Simulation summary

When Ca14CdZnO16 [Pmmm] is calculated with r2SCAN+U, the total magnetic moment per atom is 0.00 μB/atom.

When the zirconium germanide Zr3Ge [No. 86] is calculated with r²SCAN, the width of the photon-energy interval showing hyperbolic behaviour is 0.00 eV, the chroma √(a*² + b*²) is 5, the CIE L* is 77, the CIE a* is 1, the color coordinate b* is 5 and the minimum plasma energy over polarizations is 1.38 eV.

When Ba3GeO4 [No. 62] is calculated with r²SCAN, the shear modulus G is 31 GPa and the Young's modulus is 80 GPa.

We ran r2SCAN+rVV10 on intermetallic Ba6Rh2Ag [No. 12] and found that its heat of formation is -0.18 eV per atom.

We ran r²SCAN on intermetallic HoCd2 [No. 191] and found that its heat of formation is -0.37 eV per atom.

We ran r²SCAN on the strontium scandium oxide Sr2ScO3 [No. 71] and found that its total magnetic moment per atom is 0.00 μB/atom.

We ran r²SCAN on the lithium hafnium sulfide LiHfS2 [No. 160] and found that its majority-minus-minority spin polarisation of the current is 0.00 %, its smallest principal value of the plasma frequency tensor is 1.12 eV, its intraband plasma frequency maximised over crystal directions is 5.18 eV, its resistivity–MFP product is 17.2 10⁻¹⁶ Ω m², its resistivity times electron mean free path along the axis where the product is smallest is 11.8 10⁻¹⁶ Ω m² and its worst-axis ρλ product is 215.4 10⁻¹⁶ Ω m².

When ordered Ni3Ge0.5Si0.5 [No. 123] is calculated with r²SCAN, the bulk elastic modulus is 227 GPa.

We ran Meep, on r2SCAN on intermetallic MnFeGa2 [No. 139] and found that its wire-grid extinction ratio (ER) at λ = 365 nm is 39.1 dB and its transmittance of the wire-grid polariser at a wavelength of 365 nm is 64 %.

When the yttrium indium oxide YInO3 [No. 185] is calculated with TASK, the calculated energy difference ΔEg between the smallest direct and fundamental band gaps in TASK is 0.24 eV.

When rock-salt InAs [No. 225] is calculated with r²SCAN, the minimum plasma energy over polarizations is 6.75 eV, the median-to-maximum ratio of the plasma frequencies along the three principal axes is 1, the solar absorption efficiency of a flat surface is 38 %, the visible light transmission (VLT) at 200 nm film thickness is 0.00 %, the localised surface plasmon Q factor (−ε1/ε2) for 555 nm light is 0.00 and the reflectance at 555 nm is 58 %.

We ran r2SCAN+U on CaIrO3-type Fe2O3 and found that its heat of formation is -1.53 eV per atom. In the lab, Fe2O3 (hematite, R-3c) shows a formation enthalpy of -824.4 kJ/mol, or -1.709 eV/atom (298 K).

When the cadmium titanium oxide Cd3Ti2O7 [No. 36] is calculated with r²SCAN, the maximum directional lattice thermal conductivity at 300 K from the Boltzmann transport equation with r2SCAN is 2.59 W m-1 K-1.

We ran fully quasi-harmonic phonons in HSE06 (with r2SCAN's k-mesh correction) on the calcium titanium oxide CaTi2O5 [No. 59] and found that its HSE06 fully quasi-harmonic mean linear CTE at 300 K is 10.7 ppm/K.

When FeGeO3 clinopyroxene [C2/c] is calculated with r2SCAN+U, the shear modulus G is 53 GPa and the Young's modulus is 139 GPa.

We ran derived from displacements and Berry phases for the dielectric response (r2SCAN) on SrFeTeO6 [No. 5] and found that its lowest polar phonon frequency is 123 cm-1.

We ran DD-r2SCANH with spin-orbit coupling on sulvanite Cu3NbS4 [P-43m] and found that its DD-r2SCANH minimum direct gap minus fundamental gap is 0.50 eV.

When CsCl-type MgRh [No. 221] is calculated with r2SCAN+rVV10, the shear modulus G is 68 GPa and the Young's modulus is 175 GPa.

When Mg3TeSe2 [No. 9] is calculated with an optimally tuned hybrid (PBE-based), the optimally tuned short-range exact-exchange fraction is 44.3 % and the spatial spread of the Wannier orbital on which the hybrid functional is tuned is 2.75 Å².

We ran r2SCAN+U on the lanthanum yttrium chromium oxide LaYCr2O8 [No. 119] and found that its max. atomic moment is 0.84 μB, its magnetisation μ0M is 0.14 T and its energy gain of the FM state over the most stable alternative spin configuration is 4 meV per magnetic atom.

We ran r²SCAN on ordered CuIn0.5Ga0.5Se2 [No. 121] and found that its heat of formation is -0.56 eV per atom.

We ran r²SCAN on the (11-1) surface of Al(NO3)3·6H2O [C2/c] and found that its surface energy γ is 0.20 J/m^2.

We ran r2SCAN+rVV10 on Rh2InAs [P21/c] and found that its density ρ is 9.79 g/cc, its formation energy ΔEcp relative to the most competing phases is 1 meV per atom, its cohesive energy of the solid is 4.88 eV per atom and its total density of states (TDOS) at EF is 0.41 per eV per atom.

We ran r2SCAN+U on Rb3FeO3 [C2/m] and found that its calculated electronic band gap is 2.62 eV.